## Y2NiSi3 (P6/mmm, #191)
r2SCAN results
a-axis lattice constant: 7.912 Å
cell length c: 4.083 Å

## Ga4Al4AsSb7 (Cm, #8), tin incorporated on the aluminum sublattice (site 4 of 4), 1 in 12
HSE06 results
calculated largest eigenvalue gap in the neighborhood of the Fermi level: 0.827 eV
calculated energy of the lowest unoccupied state relative to the highest occupied state: 0.000 eV

## Mg3WRh4 (100) (I4/mmm, #139), 10.9 Å film
r2SCAN results
mean distance to the closest neighbouring atom: 2.585 Å
slab thickness between the outermost nuclei: 9.252 Å
shortest nearest-neighbor distance: 2.458 Å

## TiPd2, (001)-oriented film, about 9 Å thick, with Pt for the outermost Pd
PBEsol results
mean distance to the closest neighbouring atom: 2.648 Å
thickness excluding van der Waals radii: 6.921 Å
shortest interatomic distance between a substituted site and the remainder of the film: 2.634 Å

## MgAu8Al2 (C2/m), (110) surface, 7.7 Å film
PBEsol results
remark: doubtful
average DOS within approximately ±0.2 eV of the Fermi level: 0.294 states/eV per atom

## InGa7Te2Se6 (P1, #1), antimony incorporated on the tellurium sublattice (next to 1 Ga and 2 In), 1 in 4
LDA results
remark: doubtful: it includes the strain energy of another functional's geometry
substitution energy: 1.0 eV

## VTeSe4 (C2/m, #12)
r2SCAN+D3(BJ) results
magnetic moment per atom: 0.2 μ_B/atom

## RuPb8 (P-62m, #189)
HISS results
V/N: 28 Å^3/atom

## GeS, sheet
HSE06 results
remark: doubtful
IP: 7.1 eV

## Sc3Co2Pd (110) (P4/mmm, #123), 4.4 Å film
PBEsol results
magnetic moment per atom: 0.0 μ_B/atom

## CaTaIr (100) (P4/nmm, #129), 4.5 Å film
r2SCAN results
surface energy per unit area: 1.5 J m⁻²

## Sn2GeSi2 (P-1, #2)
HSE12s results
average DOS within approximately ±0.4 eV of the Fermi level: 0.039 states/eV per atom

## scheelite LuVO4, dysprosium incorporated on the lutetium sublattice, 1 in 4
r2SCAN results
substitution energy: 0.0 eV

## K3NbSe2Te2 (110) (Fmm2, #42), 8.1 Å film
PBEsol results
surface energy per unit area: 0.2 J m⁻²

## Ba4SbBiO (I4mm, #107)
r2SCAN results
m_e*: 0.23 m0

## La5Sb3Br (P6_3/mcm, #193), neutral vacant antimony site, 36-atom cell, from the pure elements
r2SCAN results
defect formation energy: 4.4 eV